{"compound": "K2NiF4-type Ca2SiO4", "space_group": "I4/mmm", "system": "at 600 K", "method": "r2SCAN", "phonon frequency at which cumulative κ_lat reaches 50% of the total [1/cm]": 139, "phonon frequency at which cumulative κ_lat reaches 90% of the total [1/cm]": 504}
{"compound": "Ba3AlSb3", "space_group": "Cmce", "system": "at 300 K", "method": "r2SCAN+rVV10", "phonon frequency at which cumulative κ_lat reaches 50% of the total [1/cm]": 27, "phonon frequency at which cumulative κ_lat reaches 90% of the total [1/cm]": 72}